Calculated properties

Calculations on Zr6Ta3Ir2Rh (Cmmm) (+0.75% biaxial strain in the (100) plane) with HSE06 hybrid DFT yield a density of states within about 0.4 eV of the Fermi level of 0.642 states/eV per atom, an energy relative to the unstrained cell of 1.756 meV/atom and a mean in-plane stress, positive in tension of 1.980 GPa. With PBEsol+U, we obtain for LaInO (P4/nmm, No. 129) a density of states within about 0.4 eV of the Fermi level of 0.427 states/eV per atom. With DFT-LDA, we obtain for TaWMo2S8 (P3m1) (+1.5% biaxial strain in the (0001) plane) a density of states within about 0.4 eV of the Fermi level of 0.187 states/eV per atom. With DFT-LDA, we obtain for Co<sub>3</sub>NiCu<sub>8</sub> (P-3m1, No. 164) a density of states within about 0.4 eV of the Fermi level of 0.819 states/eV per atom, a spin polarisation near the Fermi level of -51.59 % and a largest spin moment on one atom of 1.552 μB. Calculations on HfV<sub>2</sub>N<sub>3</sub> (P-6m2, No. 187) with BEEF-vdW yield a density of states within about 0.4 eV of the Fermi level of 0.444 states/eV per atom. Calculations on YRh<sub>2</sub>Ga<sub>2</sub> (Fmmm, No. 69) with vdW-DF2 yield a density of states within about 0.4 eV of the Fermi level of 0.533 states/eV per atom. With GAM, we obtain for Ba4Pd4Te3Se (Imm2) a density of states within about 0.4 eV of the Fermi level of 0.062 states/eV per atom and an energy of mixing from BaPdTe and BaPdSe in the P63/mmc structure of 4.389 meV/atom. Calculations on Pd<sub>3</sub>Au (R-3m, No. 166) with DFT (PBEsol) yield a density of states within about 0.4 eV of the Fermi level of 1.382 states/eV per atom and a highest zone-centre vibration of the computed cell of 209.4 cm⁻¹. With HSE06 hybrid DFT, we obtain for B2 PdCu (Pm-3m, No. 221) a density of states within about 0.4 eV of the Fermi level of 0.324 states/eV per atom. With r2SCAN meta-GGA, we obtain for BaSr<sub>2</sub>Ca<sub>3</sub> (P4/mmm, No. 123) a density of states within about 0.4 eV of the Fermi level of 1.405 states/eV per atom. Calculations on Sr<sub>2</sub>MgZn (Cmmm, No. 65) with r2SCAN+D4 yield a density of states within about 0.4 eV of the Fermi level of 0.759 states/eV per atom. Calculations on Sr<sub>2</sub>ZnAlIn<sub>2</sub> (P1, No. 1) with DFT (PBEsol) yield a density of states within about 0.4 eV of the Fermi level of 0.406 states/eV per atom and a highest zone-centre vibration of the computed cell of 241.2 cm⁻¹.